First-principles data

crystal & space group & system & functional & result \\
\hline
orthorhombic Cd6S3SeTe2 & #25 & - & Stillinger-Weber (force field) & Voigt–Reuss–Hill shear modulus 28.84 GPa; E_Hill 72.93 GPa; Poisson's ratio νH in the Hill approximation 0.264; isotropic aggregate VP 4.069 km s⁻¹; shear sound speed (polycrystalline) 2.303 km s⁻¹; elastic Debye temperature θD 250.8 K \\
trigonal ScGdO3 & #156 & - & LDA (VWN) & highest spin moment of any atom 6.872 Bohr magnetons \\
ScInTiSiO7 & P1 & - & DFT-LDA & conduction-band effective mass 0.89 m0 \\
monoclinic ordered Ga0.125Al0.875P & #6 & +2% uniaxial strain along [010] & optB88-vdW & direction-averaged hole mass mh (harmonic mean) 0.427 m0 \\